Simulation summary

DD-PBE0 on HSE06 geometries predicts that P incorporated on the O sublattice in beta-Ga<sub>2</sub>O<sub>3</sub> (charge 0, spin 1/2, on the O site with 3 Ga at a mean 1.91 Å, about Cs symmetry, nucleus: Ga with 3 O at 1.83 to 1.84 Å and 1 P at 2.20 Å, 2.2 Å from the atom with the most spin) (remark: this charge is never the stable one; the isotropic part lacks core polarization) has a Fermi contact term for ⁶⁹Ga of -54.2 MHz and an anisotropic part (A∥ − a<sub>iso</sub>)/2 of the ⁶⁹Ga hyperfine interaction of 4.29 MHz.
HSE06 gives Cu incorporated on the Ga sublattice in GaN (charge +1, spin 3/2, about C3v symmetry, nucleus: Ga with 4 N at 1.93 to 1.97 Å, 3.2 Å from the atom with the most spin, mean of 9 alike) (remark: the isotropic part lacks core polarization) a Fermi contact term for ⁶⁹Ga of -22.8 MHz and an anisotropic part (A∥ − a<sub>iso</sub>)/2 of the ⁶⁹Ga hyperfine interaction of 1.22 MHz.
DD-PBE0 on HSE06 geometries predicts that Ga on As's site in zinc-blende GaAs in F-43m (charge -1, spin 1/2, about C3v symmetry, nucleus: Ga with 1 Ga at 2.39 Å and 3 As at 2.46 to 2.50 Å, 2.39 Å from the atom with the most spin, mean of 3 alike) (remark: rough, as it's sensitive to the k-mesh; the isotropic part lacks core polarization) has a Fermi contact term for ⁶⁹Ga of 22.9 MHz and an anisotropic part (A∥ − a<sub>iso</sub>)/2 of the ⁶⁹Ga hyperfine interaction of 5.92 MHz.
r2SCAN on HSE06 geometries predicts that F incorporated on the O sublattice neighboring a F interstitial defect in InGaZnO<sub>4</sub> in P2/m, #10 (Ga and Zn ordered in rows, charge +1, spin 1/2, on the O site with 2 Ga and 2 Zn at a mean 1.99 Å, about C1 symmetry, nucleus: Ga with 5 O at 1.89 to 2.09 Å, 3.5 Å from the atom with the most spin) (remark: the isotropic part lacks core polarization; in a test radical the isotropic part was over 25% off the all-electron value) has a Fermi contact term for ⁶⁹Ga of -58.3 MHz and an anisotropic part (A∥ − a<sub>iso</sub>)/2 of the ⁶⁹Ga hyperfine interaction of 1.58 MHz.
HSE06 gives the Ga vacancy in GaP (charge -2, spin 1/2, about C3v symmetry, nucleus: Ga with 4 P at 2.36 to 2.39 Å, 2.36 Å from the atom with the most spin, mean of 3 alike) (remark: the isotropic part lacks core polarization) a Fermi contact term for ⁶⁹Ga of -42.2 MHz and an anisotropic part (A∥ − a<sub>iso</sub>)/2 of the ⁶⁹Ga hyperfine interaction of 2.72 MHz.